DFT results

Ge(111) with one Br bonded to every outermost Ge atom, etch step (*Ge)3GeBr + HF(g) → (*Ge)3GeF + HBr(g) (HF replacing Br), 1.25 nm² cell
functional: rev-vdW-DF2//r2SCAN+rVV10
remark: not checked against measurements
adsorption energy before reaction (negative if bound): -0.17 eV
reaction energy (from the separated reactants to the separated products): 0.48 eV
reaction energy (from the separated reactants to the adsorbed products, before desorption): 0.23 eV
desorption energy of the gaseous product: 0.26 eV

Si(111), with one H on each top Si atom, etch step (*Si)SiH2F + H(g) → *Si• + SiH3F(g) (H• breaking the last Si-Si back bond), 1.15 nm² cell
functional: HSE06-D3(BJ)//r2SCAN+rVV10 with a ωB97M-V cluster correction
remark: not checked against measurements
adsorption energy before reaction (negative if bound): 0.02 eV
reaction energy (from the separated reactants to the separated products): -0.98 eV
reaction energy (from the separated reactants to the adsorbed products, before desorption): -1.23 eV
desorption energy of the gaseous product: 0.25 eV

OH-terminated α-cristobalite SiO$_{2}$(101), 4.9 single SiOH/nm², reaction O-Mn(EtCp)* + H2O → O-Mn(OH)* + EtCpH (co-reactant's ligand exchange; following O-H* + Mn(EtCp)2 → O-Mn(EtCp)* + EtCpH; the grafted Mn is bonded to one O and one OH of the surface), 1.63 nm² cell
functional: RPBE//r2SCAN+rVV10
remark: not checked against measurements
adsorption energy before reaction (negative if bound): -0.19 eV
reaction energy (from the separated reactants to the separated products): -0.37 eV
reaction energy (from the separated reactants to the adsorbed products, before desorption): -0.40 eV
desorption energy of the gaseous product: 0.03 eV

hydroxylated rutile SnO2(110), with 4.7 terminal OH and 4.7 bridging OH per nm², etch step *Sn + *OH + HBr(g) → *Sn-Br + H2O(g) (HBr turning OH into H2O), 1.29 nm² cell
functional: rev-vdW-DF2//r2SCAN+rVV10
remark: not checked against measurements; sensitive to the slab's thickness
adsorption energy before reaction (negative if bound): -0.32 eV
reaction energy (from the separated reactants to the separated products): -0.48 eV
reaction energy (from the separated reactants to the adsorbed products, before desorption): -0.81 eV
desorption energy of the gaseous product: 0.33 eV